DFT results

DFT-r2SCAN run on tetragonal In₄AuIr [P4/mmm] finished: smallest principal value of the plasma frequency tensor = 6.42 eV, maximum directional plasma frequency ω_p,max = 6.81 eV, ω_p,a = 6.81 eV, intraband plasma frequency for b-axis polarisation = 6.81 eV, Drude plasma frequency for E ∥ c = 6.42 eV, root-mean-square Fermi speed ⟨v_F²⟩^(1/2) = 9.55 10⁵ m/s
DFT-r2SCAN run on trigonal Sb₄AsSe₇ [P3̄m1] finished: smallest principal value of the plasma frequency tensor = 1.42 eV, maximum directional plasma frequency ω_p,max = 2.50 eV, ω_p,a = 2.50 eV, intraband plasma frequency for b-axis polarisation = 2.50 eV, Drude plasma frequency for E ∥ c = 1.42 eV, root-mean-square Fermi speed ⟨v_F²⟩^(1/2) = 4.05 10⁵ m/s
DFT-r2SCAN run on orthorhombic Y₂AsO [Pmmn] finished: smallest principal value of the plasma frequency tensor = 0.26 eV, maximum directional plasma frequency ω_p,max = 3.25 eV, ω_p,a = 2.06 eV, intraband plasma frequency for b-axis polarisation = 3.25 eV, Drude plasma frequency for E ∥ c = 0.26 eV, root-mean-square Fermi speed ⟨v_F²⟩^(1/2) = 3.50 10⁵ m/s
r²SCAN+rVV10 run on orthorhombic InAu₄Sb₃ [Cmmm] finished: smallest principal value of the plasma frequency tensor = 7.21 eV, maximum directional plasma frequency ω_p,max = 8.08 eV, ω_p,a = 7.21 eV, intraband plasma frequency for b-axis polarisation = 7.43 eV, Drude plasma frequency for E ∥ c = 8.08 eV, root-mean-square Fermi speed ⟨v_F²⟩^(1/2) = 10.81 10⁵ m/s
DFT-r2SCAN run on monoclinic Ag₂RuSc₈ [C2/m] finished: smallest principal value of the plasma frequency tensor = 0.81 eV, maximum directional plasma frequency ω_p,max = 1.12 eV, ω_p,a = 0.87 eV, intraband plasma frequency for b-axis polarisation = 1.12 eV, Drude plasma frequency for E ∥ c = 0.97 eV, root-mean-square Fermi speed ⟨v_F²⟩^(1/2) = 1.76 10⁵ m/s
DFT-PBEsol run on cubic HgZr₃O [Pm3̄m] finished: smallest principal value of the plasma frequency tensor = 3.61 eV, maximum directional plasma frequency ω_p,max = 3.61 eV, ω_p,a = 3.61 eV, intraband plasma frequency for b-axis polarisation = 3.61 eV, Drude plasma frequency for E ∥ c = 3.61 eV, root-mean-square Fermi speed ⟨v_F²⟩^(1/2) = 2.78 10⁵ m/s
DFT-r2SCAN run on Sc3TiN4 [Cmmm] finished: smallest principal value of the plasma frequency tensor = 4.68 eV, maximum directional plasma frequency ω_p,max = 4.90 eV, ω_p,a = 4.71 eV, intraband plasma frequency for b-axis polarisation = 4.68 eV, Drude plasma frequency for E ∥ c = 4.90 eV, root-mean-square Fermi speed ⟨v_F²⟩^(1/2) = 7.37 10⁵ m/s
DFT-r2SCAN run on orthorhombic ZnTi₄N₂ [Cmcm] finished: smallest principal value of the plasma frequency tensor = 1.96 eV, maximum directional plasma frequency ω_p,max = 3.95 eV, ω_p,a = 3.95 eV, intraband plasma frequency for b-axis polarisation = 1.96 eV, Drude plasma frequency for E ∥ c = 2.81 eV, root-mean-square Fermi speed ⟨v_F²⟩^(1/2) = 3.56 10⁵ m/s
DFT-r2SCAN run on orthorhombic Ir₃Zr₂Si₅ [Ibam] finished: smallest principal value of the plasma frequency tensor = 1.78 eV, maximum directional plasma frequency ω_p,max = 3.22 eV, ω_p,a = 1.78 eV, intraband plasma frequency for b-axis polarisation = 3.22 eV, Drude plasma frequency for E ∥ c = 2.32 eV, root-mean-square Fermi speed ⟨v_F²⟩^(1/2) = 4.12 10⁵ m/s
DFT-r2SCAN run on orthorhombic AlZn₂Sr₂ [Immm] finished: smallest principal value of the plasma frequency tensor = 2.69 eV, maximum directional plasma frequency ω_p,max = 5.32 eV, ω_p,a = 5.32 eV, intraband plasma frequency for b-axis polarisation = 4.44 eV, Drude plasma frequency for E ∥ c = 2.69 eV, root-mean-square Fermi speed ⟨v_F²⟩^(1/2) = 5.74 10⁵ m/s
r²SCAN+rVV10 run on orthorhombic CuY₂Ge₄ [Amm2] finished: smallest principal value of the plasma frequency tensor = 2.41 eV, maximum directional plasma frequency ω_p,max = 4.81 eV, ω_p,a = 4.81 eV, intraband plasma frequency for b-axis polarisation = 4.52 eV, Drude plasma frequency for E ∥ c = 2.41 eV, root-mean-square Fermi speed ⟨v_F²⟩^(1/2) = 6.71 10⁵ m/s
DFT-r2SCAN run on Al11Se16 [P-4m2] finished: smallest principal value of the plasma frequency tensor = 2.07 eV, maximum directional plasma frequency ω_p,max = 2.32 eV, ω_p,a = 2.32 eV, intraband plasma frequency for b-axis polarisation = 2.32 eV, Drude plasma frequency for E ∥ c = 2.07 eV, root-mean-square Fermi speed ⟨v_F²⟩^(1/2) = 6.06 10⁵ m/s